a single Sn adatom on Ni(100) by RPBE => shortest adatom–Ni bond length at the saddle point of the hop with the lowest activation energy 2.49 Å, h_TS of the easiest hop (zero at the clean surface's outermost atom) 2.10 Å, atoms-in-molecules (AIM) charge at the saddle point of the minimum-barrier hop 0.41 e, absolute Hirshfeld spin moment of the adatom at the saddle point of the easiest hop 0.14 Bohr magnetons